- MgBe2V2O8 in P-3: r²SCAN (remark: the crystal is unstable) negative of the reaction energy with ice 0.09 eV per molecule
- brannerite-type MgV₂O₆: r²SCAN (remark: the crystal is unstable) negative of the reaction energy with ice 0.11 eV per molecule
- scheelite-type YVO₄ in No. 88: r²SCAN negative of the reaction energy with ice 0.00 eV per molecule
- rhombohedral LaAlO₃ in No. 167: r²SCAN negative of the reaction energy with ice 0.12 eV per molecule